DFT results

CaMg3C4O12 (space group R32), P substituting for O (site 2 of 3), 1 in 24 by HSE -> calculated max. energy gap near E_F 2.674 eV, calculated E_LUMO − E_HOMO 2.674 eV, cell spin magnetic moment 1 Bohr magnetons, max. atomic spin moment m_s 0.237 Bohr magnetons